B4 ZnO, Mn substituting for Zn, charge +2, spin 3/2, about Cs symmetry, nucleus: Zn with 4 O at 1.93 to 2.15 Å, 3.27 Å from the atom with the most spin / PBEsol on HSE06 geometries / ⁶⁷Zn electric quadrupole coupling e²qQ/h: 30.6 MHz / net unpaired spin inside the atomic Voronoi polyhedron: 0.004 electrons